RPBE//rev-vdW-DF2 predicts that the CHCCHCCHCHO + O → CHCCHCCHCO + OH reaction with all species adsorbed on Ru(0001) has an activation energy relative to the separately adsorbed reactants of 1.51 eV.
RPBE//rev-vdW-DF2 predicts that the reaction Mo(CH2CHCH2)Cp(CO)2* + H* → MoCp(CO)2* + CH3CHCH2* on Mo(110) (remark: only an estimate, as no saddle converged) has an activation energy relative to the separately adsorbed reactants of 1.57 eV.
optB88-vdW//rev-vdW-DF2 gives the reaction Ti(N(CH3)2)3(Cp)* + H* → Ti(N(CH3)2)3* + CpH* on N/Ti-terminated TiN(100) (remark: the same calculation in rev-vdW-DF2 missed its lab check; the path may rise further; a lower path, on which other bonds change too, may exist; only an estimate, as no saddle converged) an activation energy relative to the separately adsorbed reactants of 1.88 eV.
optB88-vdW//rev-vdW-DF2 predicts that the step in which adsorbed H2O and adsorbed Cl react to give adsorbed HCl and adsorbed OH on Al/Ni-terminated NiAl(110) (remark: the same calculation in rev-vdW-DF2 missed its lab check; a lower minimum lies just before the saddle) has an activation energy relative to the separately adsorbed reactants of 0.72 eV.
optB88-vdW//rev-vdW-DF2 gives the reaction CH3N(CH)CHCN(CH2)CH3* + O* → CH3N(C)CHCN(CH2)CH3* + OH* on Co(0001) (remark: the same calculation in rev-vdW-DF2 missed its lab check; close to its periodic image, so may depend on the cell's size) an activation energy relative to the separately adsorbed reactants of 1.31 eV.
optB88-vdW//rev-vdW-DF2 predicts that the reaction Ir(cod)(Cp)* + O* → Ir(cod)* + cyclo[CH(O)CHCHCHCH]* on Ir(211) (cod: 1,5-cyclooctadiene) (remark: the same calculation in rev-vdW-DF2 missed its lab check; the path may rise further; a much lower path may exist; only an estimate, as no saddle converged) has an activation energy relative to the separately adsorbed reactants of 1.64 eV.
RPBE//rev-vdW-DF2 gives the reaction AlH3Cl* + Cu* → AlH2Cl* + CuH* on Cu(111) (remark: the saddle is only one stage's, and another may be higher; DFT didn't follow the whole path) an activation energy relative to the separately adsorbed reactants of 0.32 eV.
RPBE//rev-vdW-DF2 gives the reaction SiN(CH3)2* + H* → HN(CH3)2* + Si* on Mo/Si-terminated tetragonal MoSi2(110) an activation energy relative to the separately adsorbed reactants of 1.30 eV.